First-principles data

## hydroxylated α-cristobalite SiO₂(101) (single silanols, 4.9 OH/nm²), reaction Ga-O-H* + ZnEt2 → Ga-O-ZnEt* + C2H6 (next cycle's ligand exchange; following O-H* + GaMe3 → O-GaMe2* + CH4 and then O-GaMe2* + H2O → O-GaMe(OH)* + CH4 and then O-GaMe(OH)* + H2O → O-Ga(OH)2* + CH4; the grafted Ga is bonded to one O and one OH of the surface), 1.63 nm² cell
HSE06-D3(BJ)//r2SCAN+rVV10 results
remark: the starting surface has a lower form
slab LUMO energy relative to vacuum after the reaction step (any gaseous product removed): -1.53 eV